Simulation summary

HISS gives the N_O defect in melt-quenched amorphous InGaZnO4 (quench rate: 270 K/ps) (at an O site originally bonded to Ga at 1.88 Å, In at 2.08 Å, Zn at 2.28 Å, In at 2.36 Å) (remark: a learned potential made the glass; not checked against measurements, and a related check on crystals missed; one site in one model) an energy of reaction of ½N2 with the oxygen vacancy of charge 0 to give a filled site of charge -1 (Fermi level at the bottom of the conduction band, negative if energetically favourable) of -0.17 eV and an energy of reaction of ½N2 with the oxygen vacancy of charge +2 to give a filled site of charge -1 (Fermi level at the bottom of the conduction band, negative if energetically favourable) of -1.20 eV.

scalar-relativistic r2SCAN predicts that a single gas-phase pair of neutral K and Ta atoms (lowest electronic state found, classical scattering by the repulsive part of the potential, Ta striking K at rest, by laboratory energy) (remark: not checked against measurements) has a nuclear contribution to the stopping cross section at 563 eV of 709 eV Å², a nuclear contribution to the stopping cross section at 1688 eV of 1300 eV Å², a nuclear contribution to the stopping cross section at 5628 eV of 2330 eV Å² and a nuclear contribution to the stopping cross section at 16884 eV of 3630 eV Å².

r2SCAN + one-dimensional multiphonon theory with HSE06 coupling gives a hydrogen interstitial complexed with substitutional carbon in diamond-cubic germanium in Fd-3m (net spin 1 μB at charge 0 and 0 μB at charge -1, in a metastable form at charge -1) (remark: from an extrapolated curve; other routes probably dominate; such values missed their lab check badly, and real capture can be far faster) a hole-capture cross section of the -1 charge state at 300 K, direct multiphonon process of 9.8e-15 cm².

LAK on r2SCAN geometries gives a Zn atom (bonded to 4 O; 3.19 Å from the defect) at an O vacancy (charge +2; the missing O was bonded to 1 In and 3 Zn; nearest metals Zn at 1.7 Å, In at 2.0 Å, Zn at 2.6 Å, Zn at 3.1 Å and Zn at 3.2 Å) in amorphous In-Zn oxide (In:Zn = 1:3) (remark: such values missed their lab check; a learned potential made the glass) a ⁶⁷Zn quadrupolar coupling constant C_Q of 22.6 MHz.

r2SCAN+rVV10 gives pyridine adsorbed on 4H-SiC(0001), with one H on each top Si atom (coverage 1.02 per nm², intact) a shortest non-bonded adsorbate C to surface H distance of 2.85 Å.

RPBE ΔSCF on r2SCAN+rVV10 geometries gives a C atom (bonded to 3 H and S) of intact adsorbed MeSH on pristine molybdenum (110) substrate (coverage 0.89 per nm²) (remark: not checked against measurements; at best metastable, as a reacted form is lower) a core-level C 1s binding-energy shift (relative to C bonded to 3 H and S in gaseous MeSH, after adding the adsorbate-free surface's work function) of -2.03 eV.

ωB97M-V/SMD//B3LYP-D4 gives the Si–O bond-breaking step in the wet etching of SiO2 (modeled by the Si(OH)2F-OSiH3 cluster) by aqueous HF with HCl (3 further explicit waters, etchant at 1 mol/L, its parts already together, associative path) (remark: this method missed its lab check; the change with temperature is unreliable) a maximum Gibbs energy rise from the reactants or any minimum to a later transition state at 80 °C of 55.5 kJ mol⁻¹ and a per-bond log10 TST rate (rate in s⁻¹) for 1 M preassociated etchant at T = 80 °C of 4.7.

r²SCAN predicts that the fluorine-on-oxygen substitutional defect in amorphous indium-gallium-zinc oxide (In:Ga:Zn molar ratio of 2:3:1) (charge -1, as a fluoride ion, with two electrons trapped near it, with F bonded to Ga at 1.89 Å, In at 2.30 Å, Ga at 2.35 Å) (remark: a learned potential made the glass; in a larger cell the conduction band may take its electrons) has a maximum harmonic wavenumber ν̃_max of the defect atoms, host held fixed of 434 cm^-1 and a Bader charge on that F atom of -0.79 e.